A neutral S monovacancy (V_{S}) (site 4 of 5) in Ti2Mo2S5Se3 (space group P3m1, No. 156) (36-atom supercell) was studied in GFN1-xTB (tight binding) (remark: doubtful: it relaxed to a cell whose proportions differ from the given one's by over 8%), where its average DOS within approximately ±0.4 eV of the Fermi level equals 0.603 states/eV per atom.

Zn2GeSiN4 (space group I-42m, No. 121) was studied in LMBJ, where its theoretical maximum gap around the Fermi energy equals 2.810 eV and its theoretical energy separation between the highest filled and lowest empty states equals 2.810 eV.

Ta4CdRh11 (space group Ama2, No. 40) (two solute atoms far from each other) was studied in PBEsol, where its average DOS within approximately ±0.4 eV of the Fermi level equals 0.573 states/eV per atom.

the (110) AgCu5 surface (space group P4/mmm, No. 123) (7.5 Å slab) was studied in HSE06 (remark: doubtful: it includes the strain energy of another functional's geometry), where its surface energy σ equals 1.21 J m-2.

Within rev-vdW-DF2, Pb substituting for Ge in Sr2Pt3Al4Ge (space group P-4m2) (1 in 4) (remark: doubtful: it includes the strain energy of another functional's geometry) is found to have a substitution energy E_sub of 1.08 eV.

the (100) Ag3Cu4 surface (space group I4/mmm, No. 139) (7.1 Å slab) was studied in r²SCAN, where its WF equals 4.19 eV.

A neutral Si self-interstitial (Si_{i}) in Y8SiTe3Se3 (space group R-3m, No. 166) (30-atom supercell) was studied in PBEsol, where its average DOS within approximately ±0.4 eV of the Fermi level equals 0.422 states/eV per atom.

Within PET-OMat-S+D3(BJ) (machine-learned potential), Mg3ZnSi4N8 (space group C2, No. 5) is found to have a shear sound speed (polycrystalline) of 5.399 km/s and a ΘD (elastic) of 816.3 K.